## Ho2PSe (space group Pmmn), (010) face
the study of adsorption in HSE06+D4 (starting from r2SCAN's structures) results
H adsorption energy (HSE06+D4): 0.09 eV

## NbTe4 (niobium tetratelluride) (space group P4/mcc), (100) face
the study of adsorption in HSE06+D4 (starting from r2SCAN's structures) results
H adsorption energy (HSE06+D4): 0.16 eV
N adsorption energy (HSE06+D4): 2.29 eV
difference in adsorption energies ΔE_ads(H) − ΔE_ads(N) from D4-corrected HSE06: -2.12 eV

## thortveitite-type YPS, (110) face
the study of adsorption in HSE06+D4 (starting from r2SCAN's structures) results
H adsorption energy (HSE06+D4): 1.838 eV

## Zn2Te3O8 (space group C2/c), (001) surface
the study of adsorption in HSE06+D4 (starting from r2SCAN's structures) results
H adsorption energy (HSE06+D4): 0.54 eV

## CaPt3 intermetallic (space group Pm-3m), (111) face
the study of adsorption in HSE06+D4 (starting from r2SCAN's structures) results
H adsorption energy (HSE06+D4): -1.047 eV
adsorption energy E_ads of CO calculated using HSE06 with the D4 dispersion correction: -2.61 eV
E_ads(H) − E_ads(CO) (HSE06+D4): 1.57 eV

## Th3Cu4P4O2 (space group I4/mmm), (107) face
the study of adsorption in HSE06+D4 (starting from r2SCAN's structures) results
H adsorption energy (HSE06+D4): -0.56 eV

## hafnium zirconium nitride (Hf3Zr5N8) (space group R-3m), (01-12) face
the study of adsorption in HSE06+D4 (starting from r2SCAN's structures) results
remark: on one of two sides that nearly tie
H adsorption energy (HSE06+D4): -0.44 eV
N adsorption energy (HSE06+D4): 0.41 eV
difference in adsorption energies ΔE_ads(H) − ΔE_ads(N) from D4-corrected HSE06: -0.86 eV

## tetragonal dicopper sulfide, (102) face
the study of adsorption in HSE06+D4 (starting from r2SCAN's structures) results
remark: at this coverage
H adsorption energy (HSE06+D4): 1.06 eV

## cadmium zinc oxide (CdZn3O4) (space group P3m1), (11-20) face
the study of adsorption in HSE06+D4 (starting from r2SCAN's structures) results
remark: at this coverage
H adsorption energy (HSE06+D4): -0.324 eV

## Li3Ag3Sn intermetallic (space group P6_3/m), (0001) face
the study of adsorption in HSE06+D4 (starting from r2SCAN+rVV10's structures) results
H adsorption energy (HSE06+D4): -0.39 eV

## hafnium nitride (Hf7N8) (space group P-1), (212) face
the study of adsorption in HSE06+D4 (starting from r2SCAN's structures) results
H adsorption energy (HSE06+D4): -0.44 eV

## Rb2Au3Ga2 (space group P21/c), (100) surface
the study of adsorption in HSE06+D4 (starting from r2SCAN's structures) results
H adsorption energy (HSE06+D4): -0.33 eV
adsorption energy E_ads of CO calculated using HSE06 with the D4 dispersion correction: -0.40 eV
E_ads(H) − E_ads(CO) (HSE06+D4): 0.07 eV

## Pd5Sn2 intermetallic (space group Ibam), (110) face
the study of adsorption in HSE06+D4 (starting from r2SCAN's structures) results
H adsorption energy (HSE06+D4): -0.71 eV
adsorption energy E_ads of CO calculated using HSE06 with the D4 dispersion correction: -1.57 eV
E_ads(H) − E_ads(CO) (HSE06+D4): 0.86 eV

## Al5Sb3Te3 (space group Pmm2), (010) face, slab: large
the study of adsorption in HSE06+D4 (starting from r2SCAN+rVV10's structures) results
remark: at this coverage
H adsorption energy (HSE06+D4): -0.57 eV

## Ca2SnS4 (space group Pnma), (100) surface
the study of adsorption in HSE06+D4 (starting from r2SCAN+rVV10's structures) results
H adsorption energy (HSE06+D4): 0.81 eV

## gadolinium magnesium oxide (Gd3MgO) (space group Pm-3m), (100) face
the study of adsorption in HSE06+D4 (starting from r2SCAN+rVV10's structures) results
remark: on one of two sides that nearly tie
H adsorption energy (HSE06+D4): -0.87 eV

## yttrium tantalum germanide (Y2Ta3Ge4) (space group P2_1/c), (100) face
the study of adsorption in HSE06+D4 (starting from r2SCAN's structures) results
H adsorption energy (HSE06+D4): -0.93 eV
adsorption energy E_ads of OH calculated using HSE06 with the D4 dispersion correction: -1.79 eV
E_ads(H) − E_ads(OH) (HSE06+D4): 0.86 eV

## Hg3TeS2 (space group Cc), (010) face
the study of adsorption in HSE06+D4 (starting from r2SCAN's structures) results
remark: at this coverage
H adsorption energy (HSE06+D4): 0.88 eV

## Fe3O4 (space group Cmcm), (130) surface
the study of adsorption in HSE06+D4 (starting from r2SCAN's structures) results
H adsorption energy (HSE06+D4): -0.71 eV

## calcium aluminum antimonide (Ca5Al2Sb6) (space group Pbam), (041) face
the study of adsorption in HSE06+D4 (starting from r2SCAN+rVV10's structures) results
H adsorption energy (HSE06+D4): -0.57 eV

## Na2Sr6Ni intermetallic (space group Fm-3m), (111) face
the study of adsorption in HSE06+D4 (starting from r2SCAN's structures) results
H adsorption energy (HSE06+D4): -0.84 eV
adsorption energy E_ads of CO calculated using HSE06 with the D4 dispersion correction: -1.32 eV
E_ads(H) − E_ads(CO) (HSE06+D4): 0.48 eV

## strontium rhodium arsenide (SrRh2As2) (space group I4/mmm), (103) face
the study of adsorption in HSE06+D4 (starting from r2SCAN's structures) results
H adsorption energy (HSE06+D4): -0.20 eV
adsorption energy E_ads of CO calculated using HSE06 with the D4 dispersion correction: -1.532 eV
E_ads(H) − E_ads(CO) (HSE06+D4): 1.33 eV

## Nb10Ge7 (space group P-31m), (0001) surface
the study of adsorption in HSE06+D4 (starting from r2SCAN's structures) results
H adsorption energy (HSE06+D4): -1.19 eV
N adsorption energy (HSE06+D4): -2.60 eV
difference in adsorption energies ΔE_ads(H) − ΔE_ads(N) from D4-corrected HSE06: 1.41 eV

## Rb2GeSe3 (space group C2/m), (11-1) face
the study of adsorption in HSE06+D4 (starting from r2SCAN+rVV10's structures) results
H adsorption energy (HSE06+D4): 1.06 eV